rev-vdW-DF2//r2SCAN+rVV10 gives the ligand transfer O* + BBr3 → O-BBr2* + Br*, which hands Br to a top Al atom (originally bonded to 3 O) on clean (0001)-oriented α-Al₂O₃ slab (1.37 nm² cell) (remark: not checked against measurements) an E(TS) − E(adsorbed state) of 0.12 eV, a TS energy relative to separated reactants of -0.59 eV, an Eb,rev of 2.56 eV and an effective activation energy Ea,eff (largest uphill climb from any state to a later one) of 0.12 eV.
r²SCAN predicts that an O atom (bonded to 2 Ga and 1 Zn; 2.50 Å from the defect) at an O vacancy holding one H (charge -1; as H on metal; the missing O was bonded to 2 Ga and 1 Zn; nearest metals Ga at 1.2 Å, Ga at 1.8 Å, Zn at 2.5 Å, Ga at 3.3 Å and Ga at 3.3 Å) in amorphous gallium-zinc oxide (5:1 Ga:Zn) (remark: not checked against measurements; a learned potential made the glass; metals trap two of the electrons, and in HSE06 such forms are almost never as stable as charge +1; without the cell's charged background, about 0.2 eV higher per unit of positive charge; with the core hole its sign may differ) has an initial-state O 1s core-level binding energy shift relative to the O average in the defect-free film of -0.47 eV and an initial-state O 1s core-level binding energy shift relative to the same atom in the defect-free structure of -0.49 eV.
RPBE//r2SCAN+rVV10 gives the reaction O-GaMe2* → O-Ga(CH2)* + CH4 (hydrogen transfer between ligands; following O-H* + GaMe3 → O-GaMe2* + CH4; the grafted Ga is bonded to one O and one OH of the surface) on α-cristobalite SiO2(101) with 4.9 single silanols per nm² (1.63 nm² cell) (remark: not checked against measurements; a lower path may exist) an activation energy of 3.55 eV.
a collision-limit estimate on ωB97M(2)//PBE0-D3(BJ) gives the gas-phase reaction NbF5(thf) → NbF5 + THF (thf: tetrahydrofuran) (remark: not checked against measurements) a log10 of an upper bound on the high-pressure rate constant in s⁻¹ at 200 °C of 5.7, a log10 of an upper bound on the high-pressure rate constant in s⁻¹ at 300 °C of 7.9 and a log10 of an upper bound on the high-pressure rate constant in s⁻¹ at 400 °C of 9.4.
DD-PBE0 on HSE06 geometries gives interstitial Os in diamond cubic Si (Fd-3m) (charge 0, spin 1, about Td symmetry, nucleus: Si with 4 Si at 2.32 to 2.35 Å, 4.78 Å from the atom with the most spin, mean of 4 alike) a spin density integrated over the atom's Voronoi cell of 0.006 electrons.
r2SCAN-D4//ωB97X-D3(BJ) gives the gas-phase ion-pair formation e⁻ + BCl2(NEtMe) → BCl(NEtMe)⁺ + Cl⁻ + e⁻ (remark: not checked against measurements) an Eth (thermochemical, 0 K) of 7.81 eV.
RPBE-D3//r2SCAN+rVV10 gives MoO₂Cl₂ on a free-standing WS₂ monolayer (coverage 0.72 per nm², intact) (remark: not checked against measurements) an Ead (negative values indicate attraction to the surface) of -0.52 eV.
transition-state theory on rev-vdW-DF2//r2SCAN+rVV10 gives tetrakis(dimethylamido)titanium adsorbed on a full inhibitor layer of acetic acid (bound by AcOH + NH2* → C2H3O2* + NH3; 4.3 per nm²), less one molecule per cell, on amorphous Si₃N₄ surface with 4.3 NH₂ nm⁻² and 4.3 NH nm⁻² (1.16 nm² cell) (remark: not checked against measurements; one patch of a glass that a learned potential made; the slab has a lower form; with estimated vibrations) a log10 of the rate coefficient for molecular desorption in s⁻¹ at 150 °C of 11.8.